{"compound": "clean (0001) surface of ruthenium", "system": "band of the symmetric C-H stretch of CH3 bonded to Si (one mode per cell) at the reacting site before the step SiMe3* → SiMe2* + Me* (earlier: SiMe3(NMe2) dissociates at its bond to NMe2), 1.0 nm² surface cell", "method": "GGA-PBEsol", "remark": "such values missed their lab check in r2SCAN+rVV10", "harmonic wavenumber [cm-1]": 2929}
{"compound": "(2×1) reconstruction of clean Si(001)", "system": "band of the umbrella of SnH3 bonded to Ge (one mode per cell) at the reacting site after the step SnH4(g) → SnH3* + H* (at neighbouring atoms of two dimers in one row (bare Ge and bare Ge)), 2.4 nm² surface cell", "method": "GGA-PBEsol", "remark": "the product may have lower forms", "harmonic wavenumber [cm-1]": 609}
{"compound": "OH-terminated amorphous SiO2 (4.1 OH nm⁻²)", "system": "band of the Hf-N stretch of N bonded to two C and Hf (mixed with the rock of CH3 bonded to N; symmetric N-C stretch of CH3 bonded to N; the higher in wavenumber of 2 such; one mode per cell) at the reacting site before the step O-H* + O-Hf(C5H5)(NMe2)2* → (O)2Hf(C5H5)(NMe2)* + HNMe2 (earlier: HfCp(NMe2)3 binds at O-H and loses NMe2 as HNMe2), 1.5 nm² surface cell", "method": "rev-vdW-DF2", "remark": "such values missed their lab check in r2SCAN+rVV10; one small patch, and a learned potential made the glass", "harmonic wavenumber [cm-1]": 534}
{"compound": "β-Si3N4(0001) surface terminated with 6.0 NH2 and 6.0 NH per nm²", "system": "band of the rock of CH3 bonded to C (the higher in wavenumber of 2 such; 2 modes per cell) at the reacting site after the step Ru(dmbd)(CO)3 → Ru(dmbd)(CO)2* + CO (dmbd = 2,3-dimethylbutadiene), 1.5 nm² surface cell", "method": "r2SCAN+rVV10", "remark": "such values missed their lab check in r2SCAN+rVV10; the product may have lower forms", "harmonic wavenumber (intensity-weighted mean) [cm-1]": 1049, "harmonic wavenumber with D in place of H [cm-1]": 870}
{"compound": "3C-silicon carbide", "system": "N substituting for C complexed with H in an interstitial position, 3C polytype, charge 0, C2v symmetry, local vibrational mode: the highest of 4", "method": "RPBE at r2SCAN's lattice", "harmonic wavenumber [cm-1]": 1598}
{"compound": "(0001)-oriented α-Al2O3 with a hydroxylated surface (15.3 bridging OH sites/nm²)", "system": "band of the torsion of CH3 bonded to Si (mixed with the skeletal bend at OH bonded to two Al; 3 modes per cell) at the reacting site before the step O-SiMe3* + ZnEt2 → O-ZnEt* + SiMe3Et (earlier: SiMe3(NMe2) binds at O-H and loses NMe2 as HNMe2), 1.4 nm² surface cell", "method": "GGA-PBEsol", "remark": "such values missed their lab check in r2SCAN+rVV10; less sure, as it couples to atoms that were held", "harmonic wavenumber (intensity-weighted mean) [cm-1]": 318}
{"compound": "bare Ir(111)", "system": "band of the symmetric Ga-C stretch of CH3 bonded to Ga (one mode per cell) at the reacting site after the step GaMe3 → GaMe2* + Me*, 1.0 nm² cell", "method": "rev-vdW-DF2", "remark": "such values missed their lab check in r2SCAN+rVV10; the product may have lower forms", "harmonic wavenumber [cm-1]": 484}
{"compound": "hydroxylated monoclinic HfO2(-111), with 2.3 terminal OH and 2.3 bridging OH per nm²", "system": "band of the symmetric Si-Cl stretch of Cl bonded to Si (mixed with the Hf-O stretch of O bonded to three Hf and Si; skeletal bend at Si bonded to two Cl, two O and Si; the lower in wavenumber of 2 such; one mode per cell) at the reacting site after the step O-H* + Si2Cl6 → O-Si(SiCl3)Cl2* + HCl (SiCl3 = trichlorosilyl), 1.3 nm² cell", "method": "r2SCAN+rVV10", "remark": "such values missed their lab check in r2SCAN+rVV10; the product may have lower forms", "harmonic wavenumber [cm-1]": 414, "harmonic wavenumber with D in place of H [cm-1]": 413}
{"compound": "zinc blende indium phosphide", "system": "Be substituting for In complexed with Mg substituting for In, charge 0, Cs symmetry, local vibrational mode: the 3rd highest of 11 found about its light atoms", "method": "HSE06 at r2SCAN's lattice", "remark": "the defect has a further local mode, which wasn't calculated; further local modes may be missing", "harmonic wavenumber (64-site cell, one k-point) [cm-1]": 398}
{"compound": "clean (110) surface of molybdenum", "system": "band of the torsion of CH3 bonded to C (3 modes per cell) at the reacting site after the step SiH3(NiPr2) → SiH3* + NiPr2*, 1.1 nm² surface cell", "method": "r2SCAN+rVV10", "remark": "such values missed their lab check in r2SCAN+rVV10; the product may have lower forms", "harmonic wavenumber (intensity-weighted mean) [cm-1]": 323, "harmonic wavenumber with D in place of H [cm-1]": 258}
{"compound": "bare Al(111)", "system": "band of the antisymmetric deformation of CH3 bonded to Si (6 modes per cell) at the reacting site after the step SiMe3(NMe2) → SiMe3* + NMe2*, 1.1 nm² cell", "method": "GGA-PBEsol", "remark": "such values missed their lab check in r2SCAN+rVV10; the product may have lower forms", "harmonic wavenumber (intensity-weighted mean) [cm-1]": 1371}
{"compound": "OH-terminated amorphous InGaZnO4 (6.9 OH nm⁻²)", "system": "band of the rock of CH3 bonded to Al (the higher in wavenumber of 2 such; 2 modes per cell) at the reacting site after the step O-H* + AlMe3 → O-AlMe2* + CH4, 1.2 nm² surface cell", "method": "rev-vdW-DF2", "remark": "such values missed their lab check in r2SCAN+rVV10; one small patch, and a learned potential made the glass; the product may have lower forms", "harmonic wavenumber (intensity-weighted mean) [cm-1]": 684}